Calculations on the reaction NH3(g) + CH3* → NH2* + CH4(g) (exchange with a surface group; the molecule's H atom bonds to the surface group's C atom, and the rest of the molecule stays on the surface) at a surface Ga atom on otherwise H-covered GaN(0001), strained by +1.5% in its plane (H on three top atoms in four, a neighbouring Ga bears H, 1.08 nm² cell) with rev-vdW-DF2//r²SCAN+rVV10 (remark: not checked against measurements) yield a pre-reaction adsorption energy, negative when bound of -1.71 eV, a ΔE_rxn from the separated reactants to the separated products of -0.63 eV, a ΔE_rxn from the separated reactants to the adsorbed products, prior to desorption of -0.54 eV and an energy cost of desorbing the gaseous product from the surface of -0.10 eV.